| formula | space group | system | theory | remark | result |
|---|---|---|---|---|---|
| B-Ta₂O₅ | - | As interstitial (Asᵢ), with the pure elements as reservoirs | HSE06 hybrid DFT | a lower state may be missing; an unsure finite-size correction; not checked against measurements | E_form (EF at midgap) 0.24 eV; favored charge state for the Fermi level at the gap center 5 e; formation energy in the +5 charge state with the Fermi level at the valence band maximum -11.66 eV |
| ordered Ga₀.₁₂₅Al₀.₈₇₅N | No. 8 | Na interstitial (Naᵢ), an ordered alloy, with the pure elements as reservoirs | HSE06 hybrid DFT | a lower state may be missing; not checked against measurements | E_form (EF at midgap) 4.51 eV; favored charge state for the Fermi level at the gap center 1 e; formation energy in the +1 charge state with the Fermi level at the valence band maximum 1.90 eV |
| B₄C | No. 8 | Na interstitial (Naᵢ), with the pure elements as reservoirs | r²SCAN with HSE06 band edges | a lower state may be missing; not checked against measurements | E_form (EF at midgap) 4.63 eV; favored charge state for the Fermi level at the gap center 1 e |
| C | Fd-3m | Ca on C's site, with the pure elements as reservoirs | r²SCAN with HSE06 band edges | not converged with the cell's size; not checked against measurements | E_form (EF at midgap) 16.01 eV; favored charge state for the Fermi level at the gap center -1 e |
| ferroelectric LiNbO₃ | - | Y atom occupying a Li lattice site (Y_Li), with the pure elements as reservoirs | HSE06 hybrid DFT | a hybrid suits this metal reservoir poorly; not checked against measurements | E_form (EF at midgap) -4.76 eV; favored charge state for the Fermi level at the gap center 2 e; formation energy in the +2 charge state with the Fermi level at the valence band maximum -9.99 eV; formation energy in the +1 charge state with the Fermi level at the valence band maximum -5.45 eV |
| ordered GeSe₀.₇₅S₀.₂₅ | No. 2 | C interstitial (Cᵢ), an ordered alloy, with the pure elements as reservoirs | rev-vdW-DF2 with HSE06 band edges | a lower state may be missing; not checked against measurements | E_form (EF at midgap) 2.87 eV; favored charge state for the Fermi level at the gap center -2 e |
| 3C-SiC | - | Hf atom occupying a Si lattice site (Hf_Si), with the pure elements as reservoirs | HSE06 hybrid DFT | a hybrid suits this metal reservoir poorly; not checked against measurements | E_form (EF at midgap) 1.95 eV; favored charge state for the Fermi level at the gap center 0.00 e; formation energy in the 0 charge state with the Fermi level at the valence band maximum 1.95 eV |
| 2H-WSe₂ | - | Ca atom occupying a W lattice site (Ca_W), with the pure elements as reservoirs | r²SCAN+rVV10 with HSE06 band edges | not checked against measurements | E_form (EF at midgap) 1.13 eV; favored charge state for the Fermi level at the gap center -1 e |
| 2H-MoSe₂ | - | Ta interstitial (Taᵢ), with the pure elements as reservoirs | HSE06 hybrid DFT | a lower state may be missing; a hybrid suits this metal reservoir poorly; not checked against measurements | E_form (EF at midgap) 4.16 eV; favored charge state for the Fermi level at the gap center 2 e; formation energy in the +3 charge state with the Fermi level at the valence band maximum 2.58 eV; formation energy in the +2 charge state with the Fermi level at the valence band maximum 2.74 eV; formation energy in the -1 charge state with the Fermi level at the valence band maximum 5.52 eV |
| ordered Hf₀.₅Zr₀.₅O₂ | No. 65 | Na atom occupying a Hf lattice site (Na_Hf), with the pure elements as reservoirs | HSE06 hybrid DFT | a hybrid suits this metal reservoir poorly; not checked against measurements | E_form (EF at midgap) 7.37 eV; favored charge state for the Fermi level at the gap center -3 e; formation energy in the +1 charge state with the Fermi level at the valence band maximum 11.65 eV; formation energy in the 0 charge state with the Fermi level at the valence band maximum 12.21 eV; formation energy in the -3 charge state with the Fermi level at the valence band maximum 15.35 eV |
| ZrO₂ | No. 137 | Co interstitial (Coᵢ), with the pure elements as reservoirs | rev-vdW-DF2 with HSE06 band edges | a lower state may be missing; not checked against measurements | E_form (EF at midgap) 2.73 eV; favored charge state for the Fermi level at the gap center 1 e |
| ordered Sc₀.₁₂₅Al₀.₈₇₅N | No. 8 | Ti interstitial (Tiᵢ), an ordered alloy, with the pure elements as reservoirs | HSE06 hybrid DFT | a lower state may be missing; a hybrid suits this metal reservoir poorly; not checked against measurements | E_form (EF at midgap) 3.35 eV; favored charge state for the Fermi level at the gap center 2 e; formation energy in the +4 charge state with the Fermi level at the valence band maximum -5.59 eV; formation energy in the +3 charge state with the Fermi level at the valence band maximum -4.37 eV; formation energy in the +2 charge state with the Fermi level at the valence band maximum -2.03 eV; formation energy in the +1 charge state with the Fermi level at the valence band maximum 1.78 eV |
| β-Si₃N₄ | - | As interstitial (Asᵢ), with the pure elements as reservoirs | rev-vdW-DF2 with HSE06 band edges | a lower state may be missing; not checked against measurements | E_form (EF at midgap) 5.61 eV; favored charge state for the Fermi level at the gap center 1 e |
| 3R-MoS₂ | No. 160 | W atom occupying a Mo lattice site (W_Mo), with the pure elements as reservoirs | rev-vdW-DF2 with HSE06 band edges | not checked against measurements | E_form (EF at midgap) 0.19 eV; favored charge state for the Fermi level at the gap center 0.00 e |
| FeSi-type RuSi | P213 | I on Si's site, with the pure elements as reservoirs | HSE06 hybrid DFT | an unsure finite-size correction; not checked against measurements | E_form (EF at midgap) 6.17 eV; favored charge state for the Fermi level at the gap center 2 e; formation energy in the +3 charge state with the Fermi level at the valence band maximum 5.14 eV; formation energy in the +2 charge state with the Fermi level at the valence band maximum 5.42 eV; formation energy in the +1 charge state with the Fermi level at the valence band maximum 5.82 eV |
| zinc-blende BP | - | Cu interstitial (Cuᵢ), with the pure elements as reservoirs | rev-vdW-DF2 with HSE06 band edges | a lower state may be missing; not checked against measurements | E_form (EF at midgap) 4.10 eV; favored charge state for the Fermi level at the gap center 1 e |